{"compound": "SiGeBi6O14", "space_group": "C2", "method": "r2SCAN", "volume [Å³/atom]": 13.4}
{"compound": "AlGaAu2Ca(100)", "space_group": "I-4m2", "system": "4.1 Å thick film", "method": "HSE06", "calculated band gap [eV]": 0.00}
{"compound": "MoNb2Ge6(001)", "space_group": "C222", "system": "13.4 Å thick film", "method": "HSE06", "calculated band gap [eV]": 0.00}
{"compound": "GaSn2CuO4", "space_group": "C2/m", "system": "neutral Cu-on-Sn antisite defect, 32-atom host supercell", "method": "r²SCAN+D3(BJ)-ATM", "net spin moment of the cell [μB]": 1, "largest spin moment on one atom [μB]": 0.577}
{"compound": "Zn3CdSe2Te2(11-20)", "space_group": "P3m1", "system": "4.2 Å thick film", "method": "r²SCAN+D3(BJ)-ATM", "surface energy [J/m2]": 0.29}
{"compound": "Hf2Ti2BiSb", "space_group": "I4mm", "system": "(100) surface, 5.9 Å film", "method": "PBEsol", "density of states within about 0.2 eV of the Fermi level [states/eV per atom]": 1.379}
{"compound": "ZnCd2MgTeS3", "space_group": "Cm", "method": "HSE06", "calculated band gap [eV]": 2.04}
{"compound": "NbPd5Ag2", "space_group": "I4/mmm", "system": "Au substituting for Pd (next to 4 Ag, 2 Nb and 6 Pd), 1 in 20", "method": "PBEsol", "remark": "doubtful: it relaxed to a cell whose proportions differ from the given one's by over 8%", "substitution energy [eV]": 0.21}
{"compound": "InTiHf3(110)", "space_group": "Cmcm", "system": "8.1 Å thick film", "method": "r2SCAN", "surface energy [J/m2]": 1.86}
{"compound": "In4Rh2Ir", "system": "thin (10-11)-oriented layer, ~8 Å thick, indexed on the ordered crystal's axes, outermost In replaced by Ga", "method": "PBEsol", "calculated band gap [eV]": 0.00}
{"compound": "RuLa(11-20)", "space_group": "P6_3/mmc", "system": "4.9 Å thick film", "method": "PBEsol", "density of states within about 0.2 eV of the Fermi level [states/eV per atom]": 0.817}
{"compound": "LaCuO3", "space_group": "R-3c", "system": "Na substituting for Cu, 1 in 8", "method": "PET-OMat-S (machine-learned potential)", "substitution energy [eV]": -0.14}